DFT-r2SCAN predicts that Fe substituting for Ga (Fe_Ga) in alpha-gallium oxide (space group R-3c) (uncharged, 5 unpaired e⁻) has a smallest eigenvalue of the on-site force-constant matrix of Fe of 14.3 eV/Å², an on-site IFC of Fe (intermediate axis) of 18.1 eV/Å² and an on-site force constant of Fe along the stiffest direction of 18.1 eV/Å². harmonic transition-state theory on optB88-vdW//rev-vdW-DF2 gives the reaction Al(acac)(CH3)* → Al(CH3)* + acac* on Ru(10-15) (acac: acetylacetonate) (remark: the same calculation in rev-vdW-DF2 missed its lab check on barriers; the saddle is mainly another motion than the bond's breaking) a 200 °C forward rate constant, log10(k/s⁻¹) of 4.1, a 300 °C forward rate constant, log10(k/s⁻¹) of 6.0, a 400 °C forward rate constant, log10(k/s⁻¹) of 7.3 and a log10 of the reverse reaction rate per site in s⁻¹ at unit coverages and 300 °C of 4.6. r²SCAN+rVV10 predicts that SiH2(NHtBu)2 adsorbed on TiN(111), with a full layer of NH in the places of the next N (intact molecule, surface coverage 0.68 nm^-2) (remark: an idealized termination) has an energy cost of deforming the surface to its adsorbed geometry of 0.04 eV, an E_def(adsorbate) of 0.09 eV, an interaction energy between the distorted adsorbate and distorted surface of -0.99 eV and a change in nonlocal dispersion energy on adsorption of -0.68 eV. HSE06//r²SCAN+rVV10 gives restructured amorphous Al2O3 bearing OH groups, of which 1.8 per nm² have been replaced with fluorine (1.11 nm² surface cell) (remark: one patch of a glass that a learned potential made) a highest occupied energy level in the top half of the slab with respect to vacuum of -7.24 eV and a CBM of the slab's upper half vs. vacuum of -1.92 eV. rev-vdW-DF2//r²SCAN+rVV10 predicts that bis(ethylcyclopentadienyl)ruthenium adsorbed on a full inhibitor layer of butanethiol (bound by BuSH + OH* → C4H9S* + H2O; 5.2 per nm²) on amorphous InGaZnO4 with 6.9×10¹⁴ OH/cm² (1.16 nm² supercell) (remark: not checked against measurements; one patch of a glass that a learned potential made; the slab has a lower form) has an adsorption energy of the intact molecule, negative when bound of -0.63 eV. harmonic transition-state theory on r²SCAN+rVV10//rev-vdW-DF2 predicts that the reaction Ti(CH3)CpCl2* + H* → TiCpCl2* + CH4* on Al-terminated Al3Ti(110) (remark: the same calculation in rev-vdW-DF2 missed its lab check on barriers; the barrier may be far too high, as the path may not begin at the reactant's lowest pose) has a log10 of the forward rate constant in site⁻¹ s⁻¹ at 200 °C and unit coverages of 1.7, a log10 of the forward rate constant in site⁻¹ s⁻¹ at 300 °C and unit coverages of 3.8 and a log10 of the forward rate constant in site⁻¹ s⁻¹ at 400 °C and unit coverages of 5.2. PBE0-D3(BJ) predicts that the gas-phase reaction SiPh(OMe)3 + H2O → Si(OH)(OMe)3 + C6H6 (remark: not checked against measurements) has a reaction enthalpy at 298 K of -97.1 kJ mol⁻¹ and a ΔS(298 K, 1 bar) for the reaction of 7 J/(mol K). DFT-PBEsol gives atomic site-swapping disorder in orthorhombic iridium monosilicide (IrSi) (space group Pnma) (long-range atomic order 0.90, ordered limit 1, random limit 0) (remark: part may come from the host's own distortion; a cell changed shape, which a film might not allow) an rms displacement u_rms of atoms from their lattice sites of 0.20 angstrom and a largest principal strain against the perfect crystal at equal volume (in any cell, uncertain by up to 2 points) of 6.6 %.